Task: estimate the BEEF-vdW on rev-vdW-DF2 geometries result for an ordered monolayer of the carboxylic acid C5H10O2 (R-COOH → RCOO* + H*, R = butyl, H* on a surface anion) on bare AlN(10-10) (3.24 molecules per nm², 1 per cell) (remark: this kind of calculation missed its lab check; such changes were mostly too negative).
Answer: work function change upon coating (vacuum level shift, no band bending) -1.41 eV

Q: What does rev-vdW-DF2 give for an ordered monolayer of the amine C10H6F17N (R-NH2 → RNH2*, R = 1H,1H,2H,2H-perfluorodecyl) on pristine Re(0001) (grafting density 2.54 molecules/nm², 1 per simulation cell) (remark: this kind of calculation missed its lab check; such changes were mostly too negative)?
A: The ΔWF upon coating is -1.32 eV.